Calculations on Na4PtSc3O8 (C2/m, No. 12) with r2SCAN shifted to the HSE06 gap yield a refractive index at 589 nm (nearly perpendicular to the ab plane) of 1.93, a refractive index at 589 nm (along b) of 2.12 and a refractive index at 589 nm (at 5° from a) of 2.23.

Calculations on HgCdTe2 (Cm) with r2SCAN+rVV10 shifted to the HSE06 gap yield a refractive index at 589 nm (at 9° from c) of 3.34, a refractive index at 589 nm (along b) of 3.42 and a refractive index at 589 nm (nearly perpendicular to the bc plane) of 3.41.

Calculations on Ac3AgCo2O9 (Cc, No. 9) with r2SCAN+U shifted to the HSE06 gap yield a refractive index at 589 nm (at 20° from c) of 3.91, a refractive index at 589 nm (at 3° from b) of 4.22 and a refractive index at 589 nm (at 19° from a) of 4.18.

Calculations on BaV2Cl6 (P-31m, No. 162) with r2SCAN+U+rVV10 shifted to the HSE06 gap yield a refractive index at 589 nm (across c) of 1.78 and a refractive index at 589 nm (along c) of 1.77.

Calculations on BiIn2GaS6 (C2/c) with r2SCAN+rVV10 shifted to the HSE06 gap yield a refractive index at 589 nm (at 38° from a) of 2.81, a refractive index at 589 nm (along b) of 2.88 and a refractive index at 589 nm (at 16° from c) of 2.97.

Calculations on KPd2O3 (R-3m, No. 166) with r2SCAN shifted to the HSE06 gap yield a refractive index at 589 nm (across c) of 2.80 and a refractive index at 589 nm (along c) of 2.06.

Calculations on CdMnI4 (C2/m) with r2SCAN+U+rVV10 shifted to the HSE06 gap yield a refractive index at 589 nm (perpendicular to the bc plane) of 2.27, a refractive index at 589 nm (along b) of 2.32 and a refractive index at 589 nm (along c) of 2.33.

Calculations on Li3CrV4O8 (C2/m) with r2SCAN+U shifted to the HSE06 gap yield a refractive index at 589 nm (at 48° from a) of 0.30, a refractive index at 589 nm (at 3° from c) of 1.66 and a refractive index at 589 nm (at 37° from b) of 2.33.

Calculations on NaAgSrBr4 (Imma, No. 74) with r2SCAN+rVV10 shifted to the HSE06 gap yield a refractive index at 589 nm (along a) of 1.79, a refractive index at 589 nm (along b) of 1.83 and a refractive index at 589 nm (along c) of 1.80.

With r2SCAN+rVV10 shifted to the HSE06 gap, we obtain for C11H11NO5 (P-1) a refractive index at 589 nm (at 26° from a) of 1.63, a refractive index at 589 nm (at 53° from c) of 1.83 and a refractive index at 589 nm (at 34° from b) of 2.01.

With r2SCAN+U shifted to the HSE06 gap, we obtain for Li2MoO3 (C2/m) a refractive index at 589 nm (at 5° from c) of 2.15, a refractive index at 589 nm (nearly perpendicular to the bc plane) of 2.43 and a refractive index at 589 nm (along b) of 2.46.

Calculations on CsSr2Br5 (Immm, No. 71) with r2SCAN+rVV10 shifted to the HSE06 gap yield a refractive index at 589 nm (along a) of 1.78, a refractive index at 589 nm (along b) of 1.80 and a refractive index at 589 nm (along c) of 1.80.

Calculations on Sm2H4S (R-3m, No. 166) with r2SCAN shifted to the HSE06 gap yield a refractive index at 589 nm (across c) of 3.20 and a refractive index at 589 nm (along c) of 2.62.

Calculations on Y2NiCoO6 (R-3) with r2SCAN+U shifted to the HSE06 gap yield a refractive index at 589 nm (across c) of 3.90 and a refractive index at 589 nm (along c) of 3.85.

With r2SCAN shifted to the HSE06 gap, we obtain for NaMn(CN)3 (R-3) a refractive index at 589 nm (across c) of 2.20 and a refractive index at 589 nm (along c) of 2.44.

Calculations on Cs2Ag2ZrSe4 (C222, No. 21) with r2SCAN+rVV10 shifted to the HSE06 gap yield a refractive index at 589 nm (along a) of 2.47, a refractive index at 589 nm (along b) of 2.41 and a refractive index at 589 nm (along c) of 2.47.